First-principles data

## otherwise clean germanium (001)-(2×1) surface, reaction PH2* → PH* + H* (decomposition of an adsorbed fragment; the group's H moves to a surface Ge atom that is bonded to its site, and its P atom bonds to a surface Ge atom that is bonded to its site) at neighbouring atoms of two dimers in one row (Ge-PH2 and Ge-H), slab model with a 2.56 nm² lateral cell
r2SCAN+rVV10 results
H–Ge distance for the bond formed in the reaction, in the product: 1.55 angstrom
P–Ge distance for the bond formed in the reaction, in the product: 2.37 angstrom